La6GdSe8 in Fm-3m / HSE / mean atomic volume 29.6 Å^3/atom
Mn2GeSe4 in I-42m, -2.4% uniaxial strain along [001] / r²SCAN (remark: doubtful: it relaxed to a cell whose proportions differ from the given one's by over 8%) / net spin moment 0.00 μ_B/atom
CrZr₆Sb₂ in No. 189, uniaxially strained by -1.5% along [11̄00], zero transverse strain / PBEsol+DMFT / largest persistent d-electron local moment in the paramagnet 0.441 μB / max. d-shell μ_inst 2.076 μB / quasiparticle mass enhancement 1.083
Ga₃AsTe₃ in No. 160, pressurized to 1.5 GPa / HSE / calculated band gap Eg 0.00 eV
ZnIr₄Ca₂Ge₃ in No. 115 / r²SCAN / bulk modulus B 148 GPa
Ga₆Zr in No. 225 / GGA-PBEsol (remark: without LO-TO splitting) / highest-frequency Γ mode without LO–TO splitting 253 cm⁻¹
AuPt₆Cr in No. 123, spins antiparallel between neighbouring (100) planes / GGA-PBEsol / D(E) averaged from about 0.4 eV below to about 0.4 eV above EF 1.077 states/eV per atom / maximum local spin moment 2.305 μB
PdSi₂ in No. 12 / PET-OMat-S (machine-learned potential) / bulk modulus B 122 GPa
Ca₃Sc₃Si₂TaO₁₄ in No. 150 / HSE / mean atomic volume 13.1 Å^3/atom
Cu₄MgP₂ in No. 166 / SevenNet-0 (machine-learned potential) / bulk modulus B 113 GPa
Nb3Ru6AlNi2 in Immm / HSE / D(E) averaged from about 0.4 eV below to about 0.4 eV above EF 0.715 states/eV per atom
NiRuTiSi₃ in No. 160 / LDA / D(E) averaged from about 0.2 eV below to about 0.2 eV above EF 0.441 states/eV per atom
Mn₆CrTi₅ in No. 71, -3% [010] uniaxial strain / GGA-PBEsol / D(E) averaged from about 0.4 eV below to about 0.4 eV above EF 0.915 states/eV per atom / strain energy 12.86 meV/atom / axial stress under uniaxial loading (tensile positive) -10.99 GPa
SnZrLi₈O₈ in No. 38 / MS0 (remark: doubtful) / hole effective mass (harmonic mean over directions) 5.178 mₑ
Cd₃SSe₂ in No. 156 / GGA-PBEsol / mean atomic volume 27.1 Å^3/atom
C₅H₈NO₃PS in No. 14 / LDA / calculated minimum direct band gap 2.347 eV